Calculated properties

Crystal & System & Method & Remark & Stable charge state with the Fermi level at the VBM of monolayer WSe$_2$ [e] & Ground-state defect charge q with ε$_F$ at the monolayer WSe$_2$ conduction-band minimum [e] \\
\hline
O vacancy in the near-interface region of amorphous Al$_2$O$_3$ on a single WSe$_2$ layer & 2.1 Å deep in the a-Al$_2$O$_3$ layer measured from interface 2, bonded to 3 Al & HSE06+D3(BJ) & one site in one model; shallow levels aren't counted; a lower structure may be missing & 2 & 0.00 \\
tungsten vacancy close to the h-BN/ML-WSe$_2$ interface & distance 3.2 Å from interface 2 into the WSe$_2$ monolayer, site bonded to 6 Se atoms & HSE06+D3(BJ) & one site in one model; shallow levels aren't counted; includes a wider rearrangement of the stack; the carrier is trapped on other atoms nearby & 0.00 & -2 \\